r2SCAN run on Ni2Pd2As3Te2 (R3m, no. 160) finished: heat of formation = -0.25 eV per atom
HSE06 run on In2TeSe4 (I4/m, no. 87) finished: computed smallest valence-to-conduction band separation at the same k-point = 2.21 eV